{"formula": "Cd3BeTe4", "sg": "P-43m", "case": "(100) surface, ending in half a plane of Cd over 2 Te", "xc": "r2SCAN+rVV10", "tensile surface stress averaged over directions [N/m]": 0.1}
{"formula": "orthorhombic AgInTeSe (1 0 1)", "sg": "I2_12_12_1, no. 24", "case": "Te termination above In and, on the other side, Ag termination above Se", "xc": "r2SCAN+rVV10", "mean surface energy [J/m²]": 0.43, "mean tensile surface stress averaged over directions [N/m]": 0.1}
{"formula": "C-type yttria", "case": "yttrium-site calcium paired with yttrium-site calcium", "xc": "PBE0", "remark": "the host may rearrange around Ca_Y–Ca_Y(+1); the host may rearrange around Ca_Y(+1)", "binding energy (positive if they attract) (Ca_Y(0) + Ca_Y(+1) → Ca_Y–Ca_Y(+1)) [eV]": 0.70}
{"formula": "Cd4ZnSe5", "sg": "R3m", "case": "Li on Zn's site", "xc": "HSE06", "remark": "further charges may be stable", "transition level above valence band (+1/-1) [eV]": 0.11, "transition level below conduction band (+1/-1) [eV]": 1.46}
{"formula": "Al4C2SeS", "sg": "I-4", "case": "(102) surface, ending in Al over Al2C2SeS, from the bulk band edges", "xc": "r²SCAN", "electron affinity [eV]": 4.00}
{"formula": "Mg3(BO3)F3", "sg": "P63/m", "case": "O on F's site", "xc": "r2SCAN with HSE06 band edges", "remark": "further charges may be stable", "emission width at 300 K (electron capture at charge 0) [eV]": 0.86}
{"formula": "Sm2(CN2)3", "sg": "C2/m", "case": "(110) surface, ending in CN2 over Sm", "xc": "r²SCAN", "surface energy [J/m2]": 0.74}
{"formula": "tetragonal ordered Mg0.5Zn0.5Se", "sg": "I-42d, no. 122", "xc": "r2SCAN+rVV10 with HSE06 band edges", "p type limit above valence band [eV]": -0.06, "n type limit below conduction band [eV]": -0.01}